Relaxed structures from a DFT study of SiH2I adsorbed on Si-terminated tetragonal MoSi2(112) precovered with 5.6 I per nm²

They can include metastable forms and reference structures, such as a clean host or a free molecule. Learned potentials proposed many of the starting structures, and made any amorphous part.

A slab (H2I8Mo24Si61), relaxed in rev-vdW-DF2 with the first 48 atoms held:
95
Lattice="12.8556 0 0 -3.222 9.6417 0 0 0 25" pbc="T T F"
Si 3.178 3.18 6
Si 9.606 3.18 6
Si -0.039 6.394 6
Si 6.389 6.394 6
Si 3.172 9.608 6
Si 9.6 9.608 6
Si 5.609 2.397 6.673
Si 12.036 2.397 6.673
Si 2.392 5.611 6.673
Si 8.82 5.611 6.673
Si -0.825 8.825 6.673
Si 5.603 8.825 6.673
Mo 1.581 1.583 7.321
Mo 8.009 1.583 7.321
Mo 4.793 4.797 7.321
Mo 11.22 4.797 7.321
Mo 1.576 8.011 7.321
Mo 8.004 8.011 7.321
Si 3.982 0.769 7.968
Si 10.41 0.769 7.968
Si 0.765 3.983 7.968
Si 7.193 3.983 7.968
Si 3.977 7.197 7.968
Si 10.404 7.197 7.968
Si 3.196 3.199 8.641
Si 9.624 3.199 8.641
Si -0.02 6.413 8.641
Si 6.407 6.413 8.641
Si 3.191 9.627 8.641
Si 9.619 9.627 8.641
Mo 5.597 2.385 9.289
Mo 12.024 2.385 9.289
Mo 2.38 5.599 9.289
Mo 8.808 5.599 9.289
Mo -0.836 8.813 9.289
Mo 5.591 8.813 9.289
Si 1.57 1.571 9.937
Si 7.997 1.571 9.937
Si 4.781 4.785 9.937
Si 11.209 4.785 9.937
Si 1.564 7.999 9.937
Si 7.992 7.999 9.937
Si 4 0.787 10.609
Si 10.428 0.787 10.609
Si 0.784 4.001 10.609
Si 7.212 4.001 10.609
Si 3.995 7.215 10.609
Si 10.423 7.215 10.609
Mo -0.008 6.412 11.243
Mo 6.392 6.415 11.247
Mo 3.205 3.204 11.252
Mo 9.621 3.177 11.266
Mo 3.196 9.606 11.285
Mo 9.599 9.619 11.253
Si 5.624 2.405 11.878
Si 12.026 2.398 11.868
Si 2.393 5.615 11.872
Si 8.798 5.602 11.908
Si -0.807 8.818 11.854
Si 5.538 8.871 11.872
Si 4.827 4.835 12.609
Si 8.158 7.954 12.58
Si 1.585 1.565 12.727
Si 11.225 4.787 12.746
Si 1.581 7.99 12.723
Si 8.051 1.601 12.767
Mo 3.983 0.798 13.096
Mo 0.802 3.994 13.1
Mo -2.374 7.213 13.127
Mo 10.492 0.831 13.24
Mo 7.218 4.009 13.173
Mo 4.001 7.146 13.279
Si 6.285 0.229 13.827
Si 3.196 3.14 13.815
Si -0.004 6.336 13.835
Si -3.164 9.529 13.84
Si 9.649 3.157 13.855
Si 6.303 8.126 13.997
Si -0.4 2.257 14.45
Si 5.519 2.541 14.53
Si 2.458 5.427 14.491
Si 9.108 5.446 14.492
Si 6.157 5.856 14.52
Si -0.6 8.729 14.456
I 3.423 8.378 15.822
I 10.066 0.046 15.984
H -1.565 5.343 16.634
Si 9.799 5.435 16.75
I -0.047 2.151 16.929
I 5.288 2.139 16.997
I 2.191 5.265 16.993
I 6.096 5.93 17.046
I -0.649 8.625 16.962
H 9.402 6.649 17.517
I 9.1 3.437 18.034

A slab (H2I8Mo24Si61), relaxed in rev-vdW-DF2 with the first 48 atoms held:
95
Lattice="12.8556 0 0 -3.222 9.6417 0 0 0 25" pbc="T T F"
Si 3.178 3.18 6
Si 9.606 3.18 6
Si -0.039 6.394 6
Si 6.389 6.394 6
Si 3.172 9.608 6
Si 9.6 9.608 6
Si 5.609 2.397 6.673
Si 12.036 2.397 6.673
Si 2.392 5.611 6.673
Si 8.82 5.611 6.673
Si -0.825 8.825 6.673
Si 5.603 8.825 6.673
Mo 1.581 1.583 7.321
Mo 8.009 1.583 7.321
Mo 4.793 4.797 7.321
Mo 11.22 4.797 7.321
Mo 1.576 8.011 7.321
Mo 8.004 8.011 7.321
Si 3.982 0.769 7.968
Si 10.41 0.769 7.968
Si 0.765 3.983 7.968
Si 7.193 3.983 7.968
Si 3.977 7.197 7.968
Si 10.404 7.197 7.968
Si 3.196 3.199 8.641
Si 9.624 3.199 8.641
Si -0.02 6.413 8.641
Si 6.407 6.413 8.641
Si 3.191 9.627 8.641
Si 9.619 9.627 8.641
Mo 5.597 2.385 9.289
Mo 12.024 2.385 9.289
Mo 2.38 5.599 9.289
Mo 8.808 5.599 9.289
Mo -0.836 8.813 9.289
Mo 5.591 8.813 9.289
Si 1.57 1.571 9.937
Si 7.997 1.571 9.937
Si 4.781 4.785 9.937
Si 11.209 4.785 9.937
Si 1.564 7.999 9.937
Si 7.992 7.999 9.937
Si 4 0.787 10.609
Si 10.428 0.787 10.609
Si 0.784 4.001 10.609
Si 7.212 4.001 10.609
Si 3.995 7.215 10.609
Si 10.423 7.215 10.609
Mo 6.391 6.413 11.239
Mo 3.202 3.205 11.257
Mo 9.622 3.185 11.278
Mo -0.033 6.418 11.275
Mo 3.193 9.603 11.286
Mo 9.616 9.599 11.275
Si 8.773 5.621 11.848
Si 5.621 2.397 11.879
Si 12.028 2.394 11.874
Si 2.397 5.612 11.871
Si -0.815 8.824 11.858
Si 5.536 8.874 11.867
Si 4.816 4.825 12.583
Si 8.18 7.951 12.591
Si 1.609 1.584 12.717
Si 11.25 4.779 12.723
Si 1.605 8.002 12.705
Si 8.033 1.58 12.777
Mo 3.995 0.801 13.088
Mo 0.803 3.997 13.108
Mo 7.2 4.008 13.143
Mo 10.494 0.807 13.218
Mo 4.004 7.137 13.278
Mo -2.367 7.227 13.274
Si 3.213 3.128 13.838
Si -3.151 9.605 13.847
Si 6.288 0.237 13.859
Si 9.666 3.055 13.87
Si 0.057 6.348 13.859
Si 6.314 8.07 13.963
Si 9.071 5.266 14.251
Si -0.458 8.733 14.449
Si -0.444 2.3 14.465
Si 2.472 5.411 14.493
Si 6.094 5.814 14.497
Si 5.572 2.534 14.553
I 3.458 8.339 15.832
I 6.961 9.535 15.957
I 9.922 6.562 16.193
Si 5.685 2.241 16.917
I -0.584 2.528 16.982
I 2.155 5.22 16.998
I 6.012 5.883 17.032
I -0.552 9.116 16.955
H 5.428 0.829 17.311
I 8.046 2.626 17.607
H 4.776 3.115 17.709

A slab (H2I8Mo24Si61), relaxed in rev-vdW-DF2 with the first 48 atoms held:
95
Lattice="12.8556 0 0 -3.222 9.6417 0 0 0 25" pbc="T T F"
Si 3.178 3.18 6
Si 9.606 3.18 6
Si -0.039 6.394 6
Si 6.389 6.394 6
Si 3.172 9.608 6
Si 9.6 9.608 6
Si 5.609 2.397 6.673
Si 12.036 2.397 6.673
Si 2.392 5.611 6.673
Si 8.82 5.611 6.673
Si -0.825 8.825 6.673
Si 5.603 8.825 6.673
Mo 1.581 1.583 7.321
Mo 8.009 1.583 7.321
Mo 4.793 4.797 7.321
Mo 11.22 4.797 7.321
Mo 1.576 8.011 7.321
Mo 8.004 8.011 7.321
Si 3.982 0.769 7.968
Si 10.41 0.769 7.968
Si 0.765 3.983 7.968
Si 7.193 3.983 7.968
Si 3.977 7.197 7.968
Si 10.404 7.197 7.968
Si 3.196 3.199 8.641
Si 9.624 3.199 8.641
Si -0.02 6.413 8.641
Si 6.407 6.413 8.641
Si 3.191 9.627 8.641
Si 9.619 9.627 8.641
Mo 5.597 2.385 9.289
Mo 12.024 2.385 9.289
Mo 2.38 5.599 9.289
Mo 8.808 5.599 9.289
Mo -0.836 8.813 9.289
Mo 5.591 8.813 9.289
Si 1.57 1.571 9.937
Si 7.997 1.571 9.937
Si 4.781 4.785 9.937
Si 11.209 4.785 9.937
Si 1.564 7.999 9.937
Si 7.992 7.999 9.937
Si 4 0.787 10.609
Si 10.428 0.787 10.609
Si 0.784 4.001 10.609
Si 7.212 4.001 10.609
Si 3.995 7.215 10.609
Si 10.423 7.215 10.609
Mo 3.193 3.208 11.246
Mo 9.614 3.195 11.228
Mo -0.039 6.418 11.259
Mo 6.411 6.413 11.274
Mo 3.208 9.617 11.314
Mo 9.62 9.595 11.274
Si 5.6 2.42 11.87
Si 11.999 2.414 11.884
Si 2.412 5.623 11.865
Si 8.769 5.636 11.855
Si -0.824 8.817 11.858
Si 5.602 8.804 11.994
Si 8.088 1.633 12.628
Si -1.538 4.751 12.615
Si 8.078 7.973 12.629
Si 1.561 1.583 12.711
Si 4.788 4.798 12.692
Si 1.588 8.025 12.765
Mo 3.957 0.82 13.087
Mo 0.81 4.011 13.115
Mo 7.198 4.011 13.141
Mo 10.493 0.786 13.153
Mo 3.991 7.141 13.18
Mo -2.367 7.235 13.263
Si 6.247 0.401 13.821
Si 3.136 3.152 13.825
Si 0.021 6.369 13.825
Si 6.367 6.297 13.929
Si -3.204 9.585 13.851
Si 9.39 4.901 14.047
Si -0.475 2.263 14.473
Si 9.355 2.594 14.484
Si 5.433 2.702 14.543
Si 2.395 5.593 14.483
Si -0.575 8.837 14.45
Si 6.741 8.572 14.709
I 3.876 8.567 15.705
I 10.13 6.288 16.042
I 8.706 2.441 16.908
Si 5.016 2.864 16.866
I -0.407 9.056 16.95
I -0.204 2.317 16.951
I 1.929 5.662 16.966
H 3.538 2.877 17.087
I 7.382 8.564 17.15
I 5.838 5.139 17.453
H 5.661 1.869 17.77

A slab (H2I8Mo24Si61), relaxed in rev-vdW-DF2 with the first 48 atoms held:
95
Lattice="12.8556 0 0 -3.222 9.6417 0 0 0 25" pbc="T T F"
Si 3.178 3.18 6
Si 9.606 3.18 6
Si -0.039 6.394 6
Si 6.389 6.394 6
Si 3.172 9.608 6
Si 9.6 9.608 6
Si 5.609 2.397 6.673
Si 12.036 2.397 6.673
Si 2.392 5.611 6.673
Si 8.82 5.611 6.673
Si -0.825 8.825 6.673
Si 5.603 8.825 6.673
Mo 1.581 1.583 7.321
Mo 8.009 1.583 7.321
Mo 4.793 4.797 7.321
Mo 11.22 4.797 7.321
Mo 1.576 8.011 7.321
Mo 8.004 8.011 7.321
Si 3.982 0.769 7.968
Si 10.41 0.769 7.968
Si 0.765 3.983 7.968
Si 7.193 3.983 7.968
Si 3.977 7.197 7.968
Si 10.404 7.197 7.968
Si 3.196 3.199 8.641
Si 9.624 3.199 8.641
Si -0.02 6.413 8.641
Si 6.407 6.413 8.641
Si 3.191 9.627 8.641
Si 9.619 9.627 8.641
Mo 5.597 2.385 9.289
Mo 12.024 2.385 9.289
Mo 2.38 5.599 9.289
Mo 8.808 5.599 9.289
Mo -0.836 8.813 9.289
Mo 5.591 8.813 9.289
Si 1.57 1.571 9.937
Si 7.997 1.571 9.937
Si 4.781 4.785 9.937
Si 11.209 4.785 9.937
Si 1.564 7.999 9.937
Si 7.992 7.999 9.937
Si 4 0.787 10.609
Si 10.428 0.787 10.609
Si 0.784 4.001 10.609
Si 7.212 4.001 10.609
Si 3.995 7.215 10.609
Si 10.423 7.215 10.609
Mo 3.177 9.625 11.23
Mo 9.615 9.634 11.244
Mo 3.196 3.196 11.268
Mo 9.608 3.203 11.264
Mo -0.002 6.403 11.309
Mo 6.409 6.379 11.267
Si -0.802 2.411 11.865
Si 5.555 2.425 11.853
Si 8.82 5.603 11.864
Si -0.827 8.841 11.863
Si 5.568 8.843 11.886
Si 2.397 5.591 11.993
Si 8.105 1.539 12.62
Si 4.85 4.762 12.637
Si 1.662 8.063 12.643
Si 1.574 1.591 12.68
Si 7.989 8.007 12.7
Si 11.238 4.805 12.76
Mo 10.457 0.795 13.121
Mo 4.066 7.216 13.15
Mo 10.387 7.243 13.094
Mo 3.977 0.798 13.152
Mo 0.787 3.933 13.179
Mo 7.273 4.025 13.248
Si 9.676 3.139 13.835
Si 6.45 6.367 13.831
Si -0.171 6.814 13.81
Si 9.553 9.572 13.819
Si 3.164 3.104 13.914
Si 6.167 1.692 14.04
Si -0.744 2.326 14.479
Si 9.132 5.559 14.463
Si 5.988 8.665 14.476
Si 2.958 9.033 14.495
Si -1.021 9.136 14.523
Si 3.56 5.378 14.738
I 0.673 5.355 15.721
I 6.782 3.164 16.006
I 2.392 8.987 16.94
I 11.822 2.243 16.974
I 9.285 5.59 16.967
I 6.259 8.466 16.963
I -1.42 8.936 17
Si 3.912 5.158 17.106
I 3.105 2.869 17.626
H 5.318 5.3 17.571
H 3.034 6.098 17.856

A slab (H2I8Mo24Si61), relaxed in rev-vdW-DF2 with the first 48 atoms held:
95
Lattice="12.8556 0 0 -3.222 9.6417 0 0 0 25" pbc="T T F"
Si 3.178 3.18 6
Si 9.606 3.18 6
Si -0.039 6.394 6
Si 6.389 6.394 6
Si 3.172 9.608 6
Si 9.6 9.608 6
Si 5.609 2.397 6.673
Si 12.036 2.397 6.673
Si 2.392 5.611 6.673
Si 8.82 5.611 6.673
Si -0.825 8.825 6.673
Si 5.603 8.825 6.673
Mo 1.581 1.583 7.321
Mo 8.009 1.583 7.321
Mo 4.793 4.797 7.321
Mo 11.22 4.797 7.321
Mo 1.576 8.011 7.321
Mo 8.004 8.011 7.321
Si 3.982 0.769 7.968
Si 10.41 0.769 7.968
Si 0.765 3.983 7.968
Si 7.193 3.983 7.968
Si 3.977 7.197 7.968
Si 10.404 7.197 7.968
Si 3.196 3.199 8.641
Si 9.624 3.199 8.641
Si -0.02 6.413 8.641
Si 6.407 6.413 8.641
Si 3.191 9.627 8.641
Si 9.619 9.627 8.641
Mo 5.597 2.385 9.289
Mo 12.024 2.385 9.289
Mo 2.38 5.599 9.289
Mo 8.808 5.599 9.289
Mo -0.836 8.813 9.289
Mo 5.591 8.813 9.289
Si 1.57 1.571 9.937
Si 7.997 1.571 9.937
Si 4.781 4.785 9.937
Si 11.209 4.785 9.937
Si 1.564 7.999 9.937
Si 7.992 7.999 9.937
Si 4 0.787 10.609
Si 10.428 0.787 10.609
Si 0.784 4.001 10.609
Si 7.212 4.001 10.609
Si 3.995 7.215 10.609
Si 10.423 7.215 10.609
Mo 3.2 3.193 11.233
Mo 3.199 9.603 11.244
Mo 9.603 3.208 11.281
Mo -0.039 6.407 11.262
Mo 6.39 6.385 11.271
Mo 9.63 9.606 11.273
Si 2.358 5.65 11.845
Si 8.77 5.664 11.838
Si 5.574 2.391 11.892
Si 12.029 2.392 11.895
Si -0.817 8.817 11.882
Si 5.62 8.809 11.873
Si 1.624 1.59 12.61
Si 8.032 1.574 12.613
Si 4.896 4.721 12.605
Si -1.505 4.752 12.61
Si 1.573 7.986 12.72
Si 8.048 8.01 12.786
Mo 4.029 0.774 13.133
Mo 10.452 0.791 13.126
Mo 0.825 3.977 13.131
Mo 4.03 7.247 13.223
Mo -2.382 7.274 13.243
Mo 7.236 3.948 13.294
Si 6.397 6.435 13.842
Si 3.25 9.527 13.773
Si 0.033 6.27 13.892
Si -3.199 9.627 13.854
Si 9.443 5.042 14.033
Si 2.985 4.982 14.052
Si 9.463 2.75 14.255
Si 2.928 2.684 14.388
Si 5.927 2.028 14.481
Si -0.56 2.266 14.482
Si -0.371 8.618 14.473
Si 6.012 8.731 14.492
I 6.447 4.885 15.932
I 9.811 6.614 15.998
I 3.125 6.714 15.951
Si -0.768 2.662 16.822
I 2.347 2.688 16.915
I 6.037 1.468 16.964
I -0.219 8.516 17.008
I 6.27 8.62 16.997
I 9.521 2.826 17.148
H -0.442 4.043 17.263
H -0.494 1.6 17.831

A slab (I7Mo24Si60), relaxed in rev-vdW-DF2 with the first 48 atoms held:
91
Lattice="12.8556 0 0 -3.222 9.6417 0 0 0 25" pbc="T T F"
Si 3.178 3.18 6
Si 9.606 3.18 6
Si -0.039 6.394 6
Si 6.389 6.394 6
Si 3.172 9.608 6
Si 9.6 9.608 6
Si 5.609 2.397 6.673
Si 12.036 2.397 6.673
Si 2.392 5.611 6.673
Si 8.82 5.611 6.673
Si -0.825 8.825 6.673
Si 5.603 8.825 6.673
Mo 1.581 1.583 7.321
Mo 8.009 1.583 7.321
Mo 4.793 4.797 7.321
Mo 11.22 4.797 7.321
Mo 1.576 8.011 7.321
Mo 8.004 8.011 7.321
Si 3.982 0.769 7.968
Si 10.41 0.769 7.968
Si 0.765 3.983 7.968
Si 7.193 3.983 7.968
Si 3.977 7.197 7.968
Si 10.404 7.197 7.968
Si 3.196 3.199 8.641
Si 9.624 3.199 8.641
Si -0.02 6.413 8.641
Si 6.407 6.413 8.641
Si 3.191 9.627 8.641
Si 9.619 9.627 8.641
Mo 5.597 2.385 9.289
Mo 12.024 2.385 9.289
Mo 2.38 5.599 9.289
Mo 8.808 5.599 9.289
Mo -0.836 8.813 9.289
Mo 5.591 8.813 9.289
Si 1.57 1.571 9.937
Si 7.997 1.571 9.937
Si 4.781 4.785 9.937
Si 11.209 4.785 9.937
Si 1.564 7.999 9.937
Si 7.992 7.999 9.937
Si 4 0.787 10.609
Si 10.428 0.787 10.609
Si 0.784 4.001 10.609
Si 7.212 4.001 10.609
Si 3.995 7.215 10.609
Si 10.423 7.215 10.609
Mo 6.404 6.381 11.25
Mo 3.184 9.619 11.236
Mo 9.618 9.632 11.247
Mo 3.19 3.199 11.275
Mo 9.606 3.2 11.271
Mo 0 6.398 11.291
Si 5.556 2.414 11.859
Si 12.05 2.408 11.862
Si 2.375 5.624 11.92
Si 8.817 5.606 11.864
Si -0.819 8.824 11.864
Si 5.577 8.839 11.882
Si 8.107 1.534 12.637
Si 4.88 4.77 12.594
Si 1.563 1.58 12.671
Si 7.992 7.998 12.729
Si 1.648 8.051 12.658
Si 11.231 4.787 12.77
Mo 3.986 0.774 13.149
Mo 10.463 0.79 13.122
Mo 10.403 7.231 13.101
Mo 0.8 3.968 13.217
Mo 4.062 7.231 13.163
Mo 7.252 4.038 13.254
Si 6.44 6.368 13.812
Si -0.156 6.675 13.802
Si 9.577 9.566 13.828
Si 3.129 2.979 13.942
Si 9.663 3.126 13.856
Si 6.175 1.726 14.064
Si 3.062 5.291 14.301
Si -0.735 2.299 14.472
Si 9.152 5.516 14.46
Si 6.006 8.655 14.484
Si -0.973 9.07 14.502
Si 2.931 9.071 14.504
I 0.731 5.291 15.861
I 6.452 3.389 16.008
I 6.385 8.37 16.944
I 11.916 2.184 16.976
I 9.382 5.534 16.954
I 2.523 8.895 16.97
I -1.29 9.007 16.984
